KAtBr₄ (I4/mcm, no. 140) by r2SCAN+rVV10 -> energy separation ΔE to the next valence band 0.00 eV
PbZrO3 (P4mm) by r2SCAN meta-GGA -> energy separation ΔE to the next valence band 0.70 eV
Cs₂CdI₃Br (Immm, no. 71) by r2SCAN+rVV10 -> energy separation ΔE to the next valence band 0.00 eV
Ba₂Mg(BO₃)₂ (R-3m, no. 166) by r2SCAN meta-GGA -> energy separation ΔE to the next valence band 0.23 eV
LiCdPO4 (Pna21) by r2SCAN meta-GGA -> energy separation ΔE to the next valence band 0.00 eV
ordered TlI₀.₄Br₀.₆ (C2/m, no. 12) by r2SCAN+rVV10 -> energy separation ΔE to the next valence band 0.45 eV
Li2Tl(CO3)(PO4) (P21/m) by r2SCAN meta-GGA -> energy separation ΔE to the next valence band 0.00 eV
Sr₈Bi₄H₂O (I4/mmm, no. 139) by r2SCAN+rVV10 -> energy separation ΔE to the next valence band 0.00 eV
Na₆SnI₈ (Fm-3m, no. 225) by r2SCAN+rVV10 -> energy separation ΔE to the next valence band 0.96 eV
TeOF₂ (P2₁, no. 4) by r2SCAN+rVV10 -> energy separation ΔE to the next valence band 0.19 eV
Ca₅Ti₂N₆ (C2/c, no. 15) by r2SCAN meta-GGA -> energy separation ΔE to the next valence band 0.00 eV
AlTaO₄ (I4₁md, no. 109) by r2SCAN meta-GGA -> energy separation ΔE to the next valence band 0.66 eV
C11H18N8O3 (Pmn21) by r2SCAN+rVV10 -> energy separation ΔE to the next valence band 0.00 eV
sodalite-type Mg₄P₆N₁₂S by r2SCAN meta-GGA -> energy separation ΔE to the next valence band 0.00 eV
ordered Cs₀.₇₅K₀.₂₅Au (Pmmm, no. 47) by r2SCAN meta-GGA -> energy separation ΔE to the next valence band 0.94 eV
C₄H₁₀N₈NiS₂ (C2/c, no. 15) by r2SCAN+rVV10 -> energy separation ΔE to the next valence band 0.00 eV